According to optB88-vdW on rev-vdW-DF2 geometries, an ordered monolayer of the thiol C6H6S (R-SH → RS* + H*, R = phenyl, H* on a surface anion) on unfunctionalized RuO2(110) (3.4 molecules/nm², 2 per cell) (remark: not checked against measurements; r2SCAN+rVV10's magnetism here may be an artefact; noisy by about 0.05 eV) has a bare-surface work function Φ_0 of 5.75 eV.